Calculated properties

According to PBEsol on r2SCAN geometries, dissolved Cu in ScAl [Pm-3m] (rich limits set by the pure elements or spontaneous vacancies, ignoring other compounds) (remark: the same calculation in r2SCAN missed its lab check; may not be converged with the cell's size; this route is in doubt) has a Q (V_Sc mechanism, equilibrium, Sc-rich, from the most stable site) of 4.21 eV and a Q (V_Sc mechanism, equilibrium, Al-rich, from the most stable site) of 1.94 eV.